Computed values

We ran DD-r²SCAN on Ga on Ge's site next to a vacancy of Ge in diamond-cubic Ge (Fd-3m) (in its lowest form at each charge) and found that its relaxation volume at charge -2, Fermi level at the top of the valence band is -12.7 Å³, its charge-state -2 relaxation volume, Fermi level pinned to the conduction band edge is -28.2 Å³, its minimum dE_f/dε over defect orientations for biaxial tensile strain in the (001) plane, q = -2, EF at the VBM is 52 meV/%, its (dE_f/dε_∥)_max over orientations, (001) biaxial strain, tension positive, q = -2, EF = E_VBM is 124 meV/%, its dE_f/dε for uniaxial stress ∥ [110] (ε > 0 in tension, q = -2, EF = E_VBM, min. over orientations) is -10 meV/% and its max. dE_f/dε over orientations (uniaxial stress ∥ [110], tensile ε > 0, q = -2, EF = E_VBM) is 62 meV/%.
We ran DD-r²SCAN on the Na_{Zn}-S_{O} associate in ZnO (in its lowest form at each charge) (remark: not checked against measurements) and found that its relaxation volume at charge +3, Fermi level at the top of the valence band is 26.4 Å³, its charge-state +3 relaxation volume, Fermi level pinned to the conduction band edge is 33.8 Å³, its gradient of formation energy against tensile biaxial strain, (001) plane, charge +3, p-type limit (EF at VBM) is -206 meV/%, its dE_f/dε for uniaxial stress ∥ [100] (ε > 0 in tension, q = +3, EF = E_VBM, min. over orientations) is -67 meV/% and its max. dE_f/dε over orientations (uniaxial stress ∥ [100], tensile ε > 0, q = +3, EF = E_VBM) is -35 meV/%.
When B on Si's site next to B on Si's site in Si2N2O (Cmc21) (in its lowest form at each charge) is calculated with DFT-HSE06 (remark: the pair may not be bound; not checked against measurements), the relaxation volume at charge -2, Fermi level at the top of the valence band is -13.9 Å³, the charge-state -2 relaxation volume, Fermi level pinned to the conduction band edge is -32.4 Å³, the gradient of formation energy against tensile biaxial strain, (001) plane, charge -2, p-type limit (EF at VBM) is 205 meV/% and the slope of defect formation energy vs. tensile strain, uniaxial stress along [100], charge -2, Fermi level at the valence band edge is 45 meV/%.
When the Be_{Al}-V_{Al} associate in AlN (in its lowest form at each charge) is calculated with DD-r²SCAN (remark: the spin is unsure; not checked against measurements), the relaxation volume at charge -1, Fermi level at the top of the valence band is 0.2 Å³, the charge-state -1 relaxation volume, Fermi level pinned to the conduction band edge is -6.8 Å³, the gradient of formation energy against tensile biaxial strain, (001) plane, charge -1, p-type limit (EF at VBM) is -119 meV/%, the dE_f/dε for uniaxial stress ∥ [100] (ε > 0 in tension, q = -1, EF = E_VBM, min. over orientations) is -60 meV/% and the max. dE_f/dε over orientations (uniaxial stress ∥ [100], tensile ε > 0, q = -1, EF = E_VBM) is -32 meV/%.
We ran DFT-HSE06 on Ag_{Si} in 3C-SiC (F-43m) (in its lowest form at each charge) (remark: not checked against measurements) and found that its relaxation volume at charge +1, Fermi level at the top of the valence band is 8.0 Å³, its charge-state +1 relaxation volume, Fermi level pinned to the conduction band edge is 7.6 Å³, its gradient of formation energy against tensile biaxial strain, (001) plane, charge +1, p-type limit (EF at VBM) is -153 meV/%, its dE_f/dε for uniaxial stress ∥ [110] (ε > 0 in tension, q = +1, EF = E_VBM, min. over orientations) is -105 meV/% and its max. dE_f/dε over orientations (uniaxial stress ∥ [110], tensile ε > 0, q = +1, EF = E_VBM) is -57 meV/%.
We ran HSEsol on the La_{Hf}-P_{Si} associate in tetragonal HfSiO4 (I4_1/amd) (in its lowest form at each charge) (remark: not checked against measurements) and found that its relaxation volume in charge state 0 is 15.2 Å³, its biaxial strain coefficient of the formation energy, (001) plane, tensile strain positive, charge state q = 0 is -370 meV/%, its dE_f/dε for uniaxial stress ∥ [100] (ε > 0 in tension, q = 0, min. over orientations) is -176 meV/% and its highest slope of formation energy vs. tensile strain among defect orientations, uniaxial stress along [100], charge 0 is -174 meV/%.
We ran DD-r²SCAN on La on Hf's site next to interstitial H in monoclinic HfO2 (P21/c) (in its lowest form at each charge) (remark: not checked against measurements) and found that its relaxation volume at charge +1, Fermi level at the top of the valence band is 12.7 Å³ and its charge-state +1 relaxation volume, Fermi level pinned to the conduction band edge is 13.9 Å³.
When Pt_{i} in m-ZrO2 (in the lowest form on its migration path) is calculated with DFT-r2SCAN (remark: a rival form or path lies close; not checked against measurements), the relaxation volume at charge +2, Fermi level at the top of the valence band is 13.0 Å³ and the charge-state +2 relaxation volume, Fermi level pinned to the conduction band edge is 13.2 Å³.
We ran DD-r²SCAN on Mn_{Zn} in sphalerite (ZnS) (in its lowest form at each charge) (remark: not checked against measurements) and found that its relaxation volume in charge state 0 is 5.2 Å³, its biaxial strain coefficient of the formation energy, (001) plane, tensile strain positive, charge state q = 0 is -21 meV/% and its strain derivative of the defect formation energy under uniaxial tension along [110], charge state 0 is -11 meV/%.
We ran DD-r²SCAN on Cl on O's site next to Fe on Ga's site in β-Ga2O3 (C2/m) (in its lowest form at each charge) (remark: not checked against measurements) and found that its relaxation volume at charge +1, Fermi level at the top of the valence band is 11.3 Å³ and its charge-state +1 relaxation volume, Fermi level pinned to the conduction band edge is 18.5 Å³.
We ran DFT-r2SCAN on Y on Ca's site next to a vacancy of Ca in CaF2 (Fm-3m) (in its lowest form at each charge) (remark: not checked against measurements) and found that its relaxation volume at charge -1, Fermi level at the top of the valence band is 10.1 Å³, its charge-state -1 relaxation volume, Fermi level pinned to the conduction band edge is -0.7 Å³, its minimum dE_f/dε over defect orientations for biaxial tensile strain in the (001) plane, q = -1, EF at the VBM is -85 meV/%, its (dE_f/dε_∥)_max over orientations, (001) biaxial strain, tension positive, q = -1, EF = E_VBM is -79 meV/%, its dE_f/dε for uniaxial stress ∥ [110] (ε > 0 in tension, q = -1, EF = E_VBM, min. over orientations) is -25 meV/% and its max. dE_f/dε over orientations (uniaxial stress ∥ [110], tensile ε > 0, q = -1, EF = E_VBM) is -20 meV/%.
We ran DFT-HSE06 on the Al_{Si}-Pt_{Si} associate in Si (in its lowest form at each charge) (remark: the spin is unsure) and found that its relaxation volume at charge -1, Fermi level at the top of the valence band is 2.0 Å³, its charge-state -1 relaxation volume, Fermi level pinned to the conduction band edge is 4.8 Å³, its minimum dE_f/dε over defect orientations for biaxial tensile strain in the (001) plane, q = -1, EF at the VBM is -92 meV/%, its (dE_f/dε_∥)_max over orientations, (001) biaxial strain, tension positive, q = -1, EF = E_VBM is 23 meV/%, its dE_f/dε for uniaxial stress ∥ [110] (ε > 0 in tension, q = -1, EF = E_VBM, min. over orientations) is -141 meV/% and its max. dE_f/dε over orientations (uniaxial stress ∥ [110], tensile ε > 0, q = -1, EF = E_VBM) is 55 meV/%.
When Ga on Si's site next to interstitial Na in α-quartz SiO2 (P3221) (in its lowest form at each charge) is calculated with DD-r²SCAN (remark: not checked against measurements), the relaxation volume in charge state 0 is 26.6 Å³, the biaxial strain coefficient of the formation energy, (001) plane, tensile strain positive, charge state q = 0 is -140 meV/%, the dE_f/dε for uniaxial stress ∥ [100] (ε > 0 in tension, q = 0, min. over orientations) is -92 meV/% and the highest slope of formation energy vs. tensile strain among defect orientations, uniaxial stress along [100], charge 0 is -42 meV/%.
We ran DFT-r2SCAN on the Mn_{Ga}-Li_{i} associate in GaN (in its lowest form at each charge) (remark: the pair may not be bound; not checked against measurements) and found that its relaxation volume at charge +2, Fermi level at the top of the valence band is 5.9 Å³, its charge-state +2 relaxation volume, Fermi level pinned to the conduction band edge is 17.3 Å³, its gradient of formation energy against tensile biaxial strain, (001) plane, charge +2, p-type limit (EF at VBM) is -200 meV/%, its dE_f/dε for uniaxial stress ∥ [100] (ε > 0 in tension, q = +2, EF = E_VBM, min. over orientations) is -82 meV/% and its max. dE_f/dε over orientations (uniaxial stress ∥ [100], tensile ε > 0, q = +2, EF = E_VBM) is -38 meV/%.
We ran DD-r²SCAN on the C_{Al}-Y_{Al} associate in α-Al2O3 (R-3c) (in its lowest form at each charge) (remark: not checked against measurements) and found that its relaxation volume at charge +1, Fermi level at the top of the valence band is 14.9 Å³, its charge-state +1 relaxation volume, Fermi level pinned to the conduction band edge is 23.0 Å³, its gradient of formation energy against tensile biaxial strain, (001) plane, charge +1, p-type limit (EF at VBM) is -246 meV/%, its dE_f/dε for uniaxial stress ∥ [100] (ε > 0 in tension, q = +1, EF = E_VBM, min. over orientations) is -125 meV/% and its max. dE_f/dε over orientations (uniaxial stress ∥ [100], tensile ε > 0, q = +1, EF = E_VBM) is -48 meV/%.
When K_{i} in InP (in the lowest form on its migration path) is calculated with DFT-PBEsol (remark: the same calculation in r2SCAN missed its lab check), the relaxation volume at charge +1, Fermi level at the top of the valence band is 25.8 Å³ and the charge-state +1 relaxation volume, Fermi level pinned to the conduction band edge is 38.6 Å³.
We ran DFT-r2SCAN on the Cd_{Ga}-O_{P} associate in GaP (in its lowest form at each charge) (remark: not checked against measurements) and found that its relaxation volume at charge -2, Fermi level at the top of the valence band is -4.8 Å³, its charge-state -2 relaxation volume, Fermi level pinned to the conduction band edge is 1.3 Å³, its minimum dE_f/dε over defect orientations for biaxial tensile strain in the (001) plane, q = -2, EF at the VBM is -23 meV/%, its (dE_f/dε_∥)_max over orientations, (001) biaxial strain, tension positive, q = -2, EF = E_VBM is 137 meV/%, its dE_f/dε for uniaxial stress ∥ [110] (ε > 0 in tension, q = -2, EF = E_VBM, min. over orientations) is -49 meV/% and its max. dE_f/dε over orientations (uniaxial stress ∥ [110], tensile ε > 0, q = -2, EF = E_VBM) is 67 meV/%.
We ran DFT-r2SCAN on B_{i} in trigonal Ta2C (P-3m1) (most stable site, B next to 6 Ta and 2 C) (remark: rough, from a coarse k-mesh) and found that its defect relaxation volume is 6.0 Å³.
We ran DFT-HSE06 on the Ge_{Y}-V_{O} associate in cubic Y2O3 (Ia-3) (in its lowest form at each charge) (remark: not checked against measurements) and found that its relaxation volume at charge -1, Fermi level at the top of the valence band is 2.6 Å³, its charge-state -1 relaxation volume, Fermi level pinned to the conduction band edge is -2.0 Å³, its minimum dE_f/dε over defect orientations for biaxial tensile strain in the (001) plane, q = -1, EF at the VBM is -39 meV/%, its (dE_f/dε_∥)_max over orientations, (001) biaxial strain, tension positive, q = -1, EF = E_VBM is -16 meV/%, its dE_f/dε for uniaxial stress ∥ [110] (ε > 0 in tension, q = -1, EF = E_VBM, min. over orientations) is -58 meV/% and its max. dE_f/dε over orientations (uniaxial stress ∥ [110], tensile ε > 0, q = -1, EF = E_VBM) is 45 meV/%.
We ran DFT-HSE06 on Zr_{i} in cubic Sc2O3 (in the lowest form on its migration path) (remark: not checked against measurements) and found that its relaxation volume at charge +4, Fermi level at the top of the valence band is 16.6 Å³ and its charge-state +4 relaxation volume, Fermi level pinned to the conduction band edge is 21.8 Å³.
When the B_{C}-Ge_{C} associate in cubic diamond (C) (in its lowest form at each charge) is calculated with DFT-HSE06, the relaxation volume at charge +1, Fermi level at the top of the valence band is 11.8 Å³, the charge-state +1 relaxation volume, Fermi level pinned to the conduction band edge is 12.6 Å³, the gradient of formation energy against tensile biaxial strain, (001) plane, charge +1, p-type limit (EF at VBM) is -608 meV/%, the dE_f/dε for uniaxial stress ∥ [110] (ε > 0 in tension, q = +1, EF = E_VBM, min. over orientations) is -368 meV/% and the max. dE_f/dε over orientations (uniaxial stress ∥ [110], tensile ε > 0, q = +1, EF = E_VBM) is -234 meV/%.
We ran DFT-r2SCAN on C_{i} in tetragonal IrO2 (P4_2/mnm) (most stable site, C takes a site of O and pushes that atom out, C next to 1 O, host O displaced off the lattice sites) (remark: rough, from a coarse k-mesh) and found that its defect relaxation volume is 7.5 Å³.
We ran DFT-HSE06 on the Zn_{Ga}-H_{i} associate in CuAu-type InGaAs2 (an ordered alloy, in its lowest form at each charge) (remark: not checked against measurements) and found that its relaxation volume in charge state 0 is 11.8 Å³, its biaxial strain coefficient of the formation energy, (001) plane, tensile strain positive, charge state q = 0 is -69 meV/%, its formation energy change per unit tensile strain under uniaxial stress along [100] (tetragonal axes), lowest value over orientations, q = 0 is -51 meV/% and its maximum strain derivative of the defect formation energy over orientations, uniaxial tension along [100] of the tetragonal cell, charge state 0 is -17 meV/%.